Formula	Space group	Case	Theory	Remark	Result
Pb8Si7C	R3m	-	PET-OMat-S (machine-learned potential)	-	formation energy per atom 0.6 eV atom⁻¹
Hf4FeAl2O	P-3m1	-	DFT (r2SCAN)	doubtful	formation energy per atom -0.7 eV atom⁻¹
rhombohedral strontium scandium hafnium oxide SrSc2HfO6	#148	-	MACE-MPA-0+D3(BJ) (machine-learned potential)	-	G_H 68.71 GPa; E_VRH 175.4 GPa; c11 251.6 GPa; c12 100.3 GPa; c13 62.76 GPa; c33 226.7 GPa
rhombohedral NiGeO3	#155	R32 atomic arrangement with 88% mixed pairs	PET-OMat-S (machine-learned potential)	not the ground state	G_H 99.71 GPa; E_VRH 255.1 GPa; highest Γ-point phonon frequency of the simulation cell 687.1 cm⁻¹; energy measured from that of the R-3 ordering with an unlike-pair fraction of 25% 72.25 meV/atom; VRH Poisson's ratio 0.279; aggregate compressional wave velocity V_P 7.328 km/s